Simulation summary

compound	case	method	remark	log10(k_1/s⁻¹), forward step, T = 200 °C	log10(k_1/s⁻¹), forward step, T = 300 °C	log10(k_1/s⁻¹), forward step, T = 400 °C	log10 k_b (s⁻¹ per site, unit coverages) at 300 °C
loss of one Si atom from adsorbed SiN(CH3)2 to the Mo(111) surface, leaving N(CH3)2* and Si*	-	harmonic transition-state theory on optB88-vdW//rev-vdW-DF2	the same calculation in rev-vdW-DF2 missed its lab check on barriers	10.1	10.7	11.1	6.6
the reaction cyclo[CCH(O)CH2CH2CCHCH2CH2]* → cyclo[CCH(O)CH2CH2CCHCH2CH]* + H* on Ru(0001)	-	harmonic transition-state theory on rev-vdW-DF2	this method missed its lab check on barriers	10.8	11.3	11.6	7.4
reaction Rh(acac)* → Rh(CH3C(O)CHC(CH2)O)* + H* on Rh(111)	acac: acetylacetonate	harmonic transition-state theory on RPBE//rev-vdW-DF2	-	7.1	8.0	8.7	6.6